Calculated properties

aqueous [Ni(CH3S)(H2O)5]⁺, octahedral, triplet, ligand bound by 1 thiol S; ligand, in any protonation state: methanethiolate
functional: B3LYP-D4/C-PCM with no outer waters
bond length from Ni to the ligand's thiol S: 2.362 Å
length of the shortest Ni–OH₂ bond: 2.120 angstrom
longest Ni–OH2 bond length: 2.154 angstrom